Simulation summary

Task: estimate the HSE12 result for the (100) surface of VBiO3 [Pnma] (5.6 Å film).
Answer: net magnetization 0.4 Bohr magnetons per atom

Task: estimate the DFT (PBEsol) result for Cr4Al5 [I4/mmm, No. 139].
Answer: net magnetization 0.3 Bohr magnetons per atom